Calculated properties

crystal; case; theory; remark; result
Si(111), each top Si atom capped by one H, after adsorption of 5.2 HF nm⁻²; reaction HF(g) → HF(surface, split or whole), surface area of 1.15 nm² per cell; HSE06//r2SCAN+rVV10; "r2SCAN+rVV10 missed its lab check on metals; a rebuilt layer, which a real surface needn't reach"; mean reaction energy (from 3.5 per nm² up to this coverage) -0.89 eV
N-covered Ag(111) at a coverage of 4.6 N atoms/nm², starting from the clean surface; reaction N(g) → N(surface), surface area of 0.86 nm² per cell; rev-vdW-DF2//r2SCAN+rVV10; "r2SCAN+rVV10 missed its lab check; a rebuilt layer, which a real surface needn't reach"; mean reaction energy (from zero up to this coverage) -2.50 eV